intermetallic Pd<sub>2</sub>Cu<sub>7</sub>AlSn<sub>2</sub> (Imm2) by DFT-PBEsol → mean distance from Al to its 12 nearest neighbours 2.606 Å
ordered Ag<sub>2</sub>Al<sub>0.25</sub>Ga<sub>0.75</sub> (Cm) by DFT-PBEsol → mean distance from Al to its 12 nearest neighbours 2.838 Å, mean distance from Ga to its 12 nearest neighbours 2.847 Å
ordered Sc<sub>4</sub>Al<sub>0.5</sub>In<sub>0.5</sub>BiN<sub>2</sub> (Imm2) by DFT-r2SCAN → mean distance from Al to its 12 nearest neighbours 3.194 Å
ordered HfAl<sub>2.5</sub>Ga<sub>0.5</sub> (C222) by DFT-r2SCAN → mean distance from Al to its 12 nearest neighbours 2.888 Å
intermetallic Ir<sub>21</sub>AlCd<sub>2</sub> (Immm) by DFT-r2SCAN → mean distance from Al to its 12 nearest neighbours 2.682 Å